iridium (#225), cleavage fracture on a (111) plane decorated with P_Ir substitutional defects, 3.91 P atoms/nm² (1 per 4 primitive surface cells), charge-neutral supercell, cleaved between atomic layers 2.22 Å apart | PBEsol on rescaled r2SCAN geometries (remark: the same calculation in r2SCAN missed its lab check) | change in the relaxed work of separation per P atom (its segregation energy from the crystal to the new surface, negative if it embrittles) -1.34 eV | relative change in the relaxed work of separation (from the pure crystal's) -15.9 %
the reaction SiH2Cl2* → SiHCl2* + H* on Si-terminated Mo3Si(110) precovered with 14.8 F per nm², 1.35 nm² cell | rev-vdW-DF2 (remark: this method missed its lab check on clean surfaces' barriers; the surface itself rearranges; the layer rearranges into a lower form than its reference; it may split as it lands; the layer has a lower arrangement that the search missed; counts from the reactant's rearranged layer; may include a further rebuilding of the surface) | activation barrier from the adsorbed reactant 1.47 eV
Mo(110) (clean surface), Cl atom (bonded to Si) of intact adsorbed SiMeCl3, adsorbate coverage of 0.89 per nm² | r2SCAN ΔSCF on r2SCAN+rVV10 geometries (remark: not checked against measurements; at best metastable, as a reacted form is lower; the hole is probably overscreened in this small cell; a charge-transfer final state, so the main line may lie higher) | core-level Cl 2p3/2 binding-energy shift (relative to Cl bonded to Si in gaseous SiMeCl3, after adding the adsorbate-free surface's work function) -0.72 eV | final-state (screening) part of the Cl 2p3/2 shift (relative to Cl bonded to Si in gaseous SiMeCl3, after adding the adsorbate-free surface's work function) -1.87 eV
zirconium diboride (#191), C interstitial migration, C onto B site with B pushed out, fastest direction in the (001) plane | PBEsol + harmonic transition-state theory on rescaled r2SCAN geometries and vibrations (remark: not checked against measurements; most of the impurity would be trapped at vacancies, so a measured diffusivity would be lower) | log10 of the diffusivity in m²/s (100 °C) -22.1 | log10 of the diffusivity in m²/s (400 °C) -15.0 | log10 of the diffusivity in m²/s (800 °C) -11.6 | activation energy of diffusion (Arrhenius slope at 400 °C) 1.20 eV | log10 of the diffusion prefactor D0 in m²/s (400 °C) -6.0
clean bixbyite In2O3(111) surface, F atom (bonded to 2 In of the surface; F-surface In 2.20 to 2.24 Å; one of 2 alike) of reacted NF3 (split into NO (with O from the slab, on O) and 3 × F (on In)), adsorbate coverage of 0.56 per nm² | HSE06 ΔSCF on r2SCAN+rVV10 geometries (remark: not checked against measurements; other products may be lower) | core-level F 1s binding-energy shift (relative to F bonded to N in gaseous NF3) -6.02 eV
amorphous ternary oxide containing gallium and zinc in a mole ratio of 1 to 1, O vacancy (charge +1; the missing O was bonded to 1 Ga and 2 Zn; nearest metals Zn at 1.7 Å, Ga at 1.9 Å, Zn at 2.1 Å, Ga at 3.1 Å and Ga at 3.4 Å) | HSE06 (remark: not checked against measurements; a learned potential made the glass) | energy relative to the mean of the two neighbouring charge states (positive if this form is never stable) 1.63 eV
titanium aluminum carbide Ti2AlC (#194), Mg atom occupying an Al lattice site | PBEsol on r2SCAN geometries (remark: not checked against measurements) | solution energy (against bulk Mg and bulk Al) 1.23 eV
Ta2O5 (amorphous), one Ne atom, static structure, most stable location in one simulation box, center-to-nearest-atom distance in undisturbed glass: 2.6 Å, shortest contact: Ne···O 2.66 Å | r2SCAN+rVV10 (remark: a learned potential made the glass) | Bader charge of Ne -0.02 e | largest displacement of an atom of the glass 0.06 Å | strain energy of the glass 0.01 eV
NH2 adsorbed on bare zinc-blende ZnS(110), coverage 0.82 per nm², intact | r2SCAN+rVV10 | shortest bond from adsorbate N to surface Zn 2.00 Å | shortest hydrogen bond (N-H···S, from the adsorbate's H to the acceptor) 2.57 Å | largest change in N-H bond length on adsorption -0.008 Å
ruthenium monosilicide (#221), Na diffusion by exchange with a vacancy, substituting for Si, as a complex with a vacant Si site | PBEsol on r2SCAN geometries (remark: not checked against measurements; may not be converged with the cell's size) | solute-vacancy binding energy (positive if they attract) -0.40 eV
clean InAs(110) surface, etch step HCl(g) → Cl (on 1 In) + H (on 1 As) (HCl splitting its H-Cl bond, starting over In and As), simulation cell of 1.57 nm² | rev-vdW-DF2//r2SCAN+rVV10 (remark: not checked against measurements) | adsorption energy before reaction (negative if bound) -0.50 eV | reaction energy (from the separated reactants to the product) -0.92 eV | energy of the same dissociation (from the separated reactants to its lowest product found, which may be bonded otherwise than in the equation) -1.07 eV
monoclinic HfO2 (P21/c), C on O's site next to Sn on Hf's site, on the O site with 4 Hf neighbours at a mean 2.20 Å, net spin 2 μB at charge 0 and 1 μB at charge -1, in a metastable form at charge 0 | HSE06 (remark: one charge is never the lowest (negative U); the host also self-traps holes; such barriers missed their lab check, and real ones can be far lower) | classical capture barrier from the configuration-coordinate curves (hole capture at charge -1) 0.78 eV | Marcus capture barrier (hole capture at charge -1) 0.66 eV